1. tetragonal AgGe2PtSr in I-4m2: HSE06 ΔH_f -0.54 eV atom⁻¹
2. K2Li2TiSe4 in C222: PBEsol static dielectric constant κ 11.5
3. tetragonal IrZr2 in I4/mcm, +4.5% shear strain between [100] and [001]: LDA N(E) within ~0.2 eV of E_F 1.194 states/eV per atom, energy relative to the unstrained structure 3.976 meV atom⁻¹, tangential stress 1.440 GPa
4. BaMgIn3 in I-4m2, +1% biaxial strain in the (001) plane: r2SCAN softest optical mode frequency at q = 0 (negative if unstable) 45.36 1/cm
5. TaPt in Cmcm, -3% biaxial strain in the (010) plane: r2SCAN distance from tantalum to the furthest atom in its first coordination sphere 2.878 Å, strain along the (010) plane normal 3.036 %
6. hexagonal Se2Te2VW in P-6m2: PBEsol magnetization M 0.16 μ_B/atom
7. tetragonal Co2CsP2 in I4/mmm, +1.6% uniaxial strain along [001], other dimensions held: PET-OMat-S (machine-learned potential) softest optical mode frequency at q = 0 (negative if unstable) 60.08 1/cm
8. cubic GeTe: LDA calculated energy gap 0.56 eV [experimental value: GeTe (R3m): optical gap = 0.8 eV (crystalline, approximate absorption edge, probably Burstein-shifted above the true gap)]
9. hexagonal AuCa2P2Pt in P-6m2: HSE06 bulk modulus B 86 GPa
10. Cs2OsO2F4 in C2/m, +2.4% uniaxial strain along [001], other dimensions held: SevenNet-l3i5 (machine-learned potential) energy relative to the unstrained structure 0.645 meV atom⁻¹, uniaxial stress (+ tensile, − compressive) 0.402 GPa
11. tetragonal La2Mg in I4/mmm: PBEsol ρ(300 K) 64.8 μΩ·cm
12. monoclinic HgK2S3SeSi in Cm: r2SCAN effective mass of electrons 0.26 m_e
13. La2Ni3Ge in P-6m2, +0.5% biaxial strain in the (0001) plane: r2SCAN a 4.136 Å, c 8.176 Å, density 7.218 g/cm3, average nearest-neighbor distance ⟨d_NN⟩ 2.628 Å, shortest La–neighbor distance in the first coordination shell 3.109 Å, distance from lanthanum to the furthest atom in its first coordination sphere 3.178 Å
14. tetragonal CuFe2V in I-4m2: MACE-MPA-0 (machine-learned potential) average volume per atom 11.7 Å³ per atom
15. tetragonal Cu2InMnSe4 in I-42m: OFR2 magnetization M 0.50 μ_B/atom
16. rhombohedral Au4P2Sr in R-3m: r2SCAN N(E) within ~0.2 eV of E_F 0.170 states/eV per atom
17. Cs2Sr2SbAs in P4mm: r2SCAN softest optical mode frequency at q = 0 (negative if unstable) 28.60 1/cm, isotropic average of the lattice thermal conductivity tensor at room temperature 0.729 W/(m·K), κ_ph(300 K) perpendicular to the c axis 0.861 W/(m·K), lattice thermal conductivity κ_L along c at room temperature 0.464 W/(m·K), κ_l,avg (300 K, no isotope scattering) 0.730 W/(m·K)
18. monoclinic AlGaPSb in Cc: PBEsol (remark: doubtful) effective mass of electrons 0.31 m_e
19. Mg2SiO4 in Cmc21: r2SCAN static dielectric constant κ 15.0 [experimental value: Mg2SiO4 (Pnma): static permittivity = 6.4 (ceramic, at 8 GHz)]
20. rhombohedral B2NP in R3m, +3% biaxial strain in the (10-10) plane: GFN1-xTB (tight binding) calculated energy gap 0.61 eV
21. YZr3 in Pmm2: PBEsol average volume per atom 24.1 Å³ per atom
22. trigonal CF2In2 in P-3m1: HSE06 calculated energy gap 0.39 eV
23. rhombohedral AgAl4 in R-3m: r2SCAN softest optical mode frequency at q = 0 (negative if unstable) 74.77 1/cm
24. Cu3BiS4 in P-43m: PBEsol ΔH_f -0.24 eV atom⁻¹